DFT results

With HSE06, we obtain for GeSi3O7 (P32) a magnetic moment of 0.00 μB/atom.
With r²SCAN, we obtain for Ba3MgAu5 (Pmmn) a surface energy of the most stable facet and termination of 0.35 J m⁻² and a work function Φ for the most stable facet and termination of 1.94 eV.
Calculations on the Ta2C(10-11) surface (R-3m) with r²SCAN yield an electron work function of 4.25 eV.
With r²SCAN, against HSE06's band edges, we obtain for Sr_{Y} in LuYO4 (Cm) a distance of the deepest charge transition level from the closer band edge of 1.24 eV and an EA − EV of the dopant of 1.24 eV.
Calculations on GaCu4Sc (F-43m) with LDA yield a magnetic moment of 0.00 μB/atom.
Calculations on the AgMg3PdP3O12(120) surface (Imma) with r²SCAN+rVV10 yield a surface energy per unit area of 1.08 J m⁻².
With r²SCAN, we obtain for the InCuFe2Ta2HfSb2(051) surface (Imm2) (spin-restricted) (remark: may be polar) a surface energy per unit area of 2.02 J m⁻².
With r²SCAN, we obtain for AlCo3Si5 (Imm2) an rms Fermi velocity of 6.17 10⁵ m/s, a plasma frequency for light polarized along a of 6.47 eV, a plasma frequency along the b axis of 6.09 eV and a plasma frequency along the c axis of 5.02 eV.
With r²SCAN+rVV10, we obtain for MgHg4TeSe4 (I-4) a G-modulus of 13 GPa and a tensile modulus of 37 GPa.
Calculations on Er2SiO5 (P21/c) with r²SCAN (remark: 4f moments left out) yield a magnetic moment of 0.00 μB/atom.
Calculations on layered hexagonal MoMgN2 with a fit to the RPA's screening (on r²SCAN's bands) yield a range-separation parameter μ of 1.50 Å⁻¹.
Calculations on CaCu3Rh4O12 (Im-3) with r²SCAN yield a magnetic moment of 0.05 μB/atom.
With r²SCAN, we obtain for Zr5Sc3N8 (R-3m) a compression modulus of 244 GPa.
With r²SCAN+U, we obtain for Ni4Mg3O8 (R-3m) a ΔHf of -1.90 eV/atom.
With DFT (r²SCAN), we obtain for Fe2MnS4 (I-4) (start: r²SCAN) a r²SCAN bandgap before the G₀W₀ correction of 0.69 eV.
Calculations on V5O9 (P-1) with r²SCAN yield a density of 4.38 g/cm³, a decomposition energy (negative if stable) of 102 meV/atom, a cohesive energy of the solid of 6.06 eV/atom and a Fermi-level density of states of 0.10 per eV per atom.